Computed values

At the DFT (r2SCAN) level, the (11-20) face of Co4PdNi (P-6m2, No. 187) (t_film = 5.1 Å) shows a work function of 4.5 eV.

At the hybrid DFT (HSE06) level, LaIr4B4 (P4_2/n, No. 86) shows a density of states within about 0.4 eV of the Fermi energy of 0.225 states/eV per atom.

According to hybrid DFT (HSE06), the (010) face of YTaN2 (Pnma, No. 62) (t_film = 4.8 Å) has a density of states within about 0.2 eV of the Fermi energy of 0.396 states/eV per atom.

At the DFT-LDA level, a substitutional Pb impurity at the Sb site in SbAs3Te6 (P2_1/m, No. 11) (on 1 of 4 sublattice sites) (remark: doubtful: it includes the strain energy of another functional's geometry) shows a substitution energy of -0.2 eV.

According to DFT (r2SCAN), O substituting for N (site 3 of 6) in In7N6As (P1) (1 in 12) has a lattice parameter along the a axis of 3.659 Å, a b of 8.093 Å, a unit cell dimension c of 8.929 Å, an average nearest-neighbor distance at the 4-coordinate dopant site of 2.259 Å and a change in average atomic volume of 0.723 %.

According to hybrid DFT (HSE06), a neutral Si antisite on the Ge site (site 1 of 3) in Ge3Si6C (Imm2, No. 44) (50-atom supercell) (remark: doubtful: the average over energy may be far from the value at the Fermi level itself, and can even change the other way) has a density of states within about 0.4 eV of the Fermi energy of 0.024 states/eV per atom.

At the hybrid DFT (HSE06) level, a neutral Ni-on-Si antisite (next to 8 Co and 2 Ni) in Co3NiSi2 (Pmn21) (24-atom cell, from the pure elements) (remark: doubtful: it includes the strain energy of another functional's geometry) shows a formation energy E_f of 1.4 eV.

According to MGGAC, Ag4Al5 (I4/mmm) has a density of states within about 0.2 eV of the Fermi energy of 0.335 states/eV per atom.

At the HISS level, Zr6C5O (C2/m, No. 12) shows a computed band gap of 0.0 eV.

According to PET-OMat-S (machine-learned potential), a substitutional Nb impurity at the Ga site in chalcopyrite CGSe (on 1 of 10 sublattice sites) has a substitution energy of 1.2 eV.

According to DFT (PBEsol), a substitutional Be impurity at the Si site in davemaoite (monocalcium silicate) (Pm-3m, No. 221) (on 1 of 7 sublattice sites) (remark: doubtful: the moment doesn't fit the electron count, so bands are partly filled on this k-mesh) has a net magnetic moment of the simulation cell (spin only) of 0.668 Bohr magnetons and a max. atomic spin moment ms of 0.043 Bohr magnetons.

At the PET-OMat-S (machine-learned potential) level, a substitutional Cd impurity at the Zn site in VNi2Zn (P4/mmm, No. 123) (on 1 of 8 sublattice sites) shows a substitution energy of 1.0 eV.

According to N12, a substitutional Zr impurity at the Ti site in ordered Hf0.5Ti0.5Mn2 (F-43m, No. 216) (on 1 of 4 sublattice sites) has a density of states within about 0.4 eV of the Fermi energy of 1.234 states/eV per atom, a DOS spin polarization near EF of 22.16 %, a net magnetic moment of the simulation cell (spin only) of 10.71 Bohr magnetons and a max. atomic spin moment ms of 0.872 Bohr magnetons.

In the lab, Cr3Se4 (C2/m) shows an ordered moment of 4 μB (for Cr, 4.2 K, Cr I site). At the DFT (r2SCAN) level, Cr3Se4 (P-1, No. 2) shows a density of states within about 0.4 eV of the Fermi energy of 0.365 states/eV per atom and a max. atomic spin moment ms of 3.039 Bohr magnetons.

According to TM, Ca2Au3InGa4 (P-4m2, No. 115) (remark: doubtful: it includes the strain energy of another functional's geometry) has a formation energy per atom of -0.5 eV/atom.

According to BEEF-vdW, a substitutional vanadium impurity at the Si site in thortveitite (scandium pyrosilicate) (C2/m, No. 12) (on 1 of 8 sublattice sites) has a net magnetic moment of the simulation cell (spin only) of 0.999 Bohr magnetons and a max. atomic spin moment ms of 0.905 Bohr magnetons.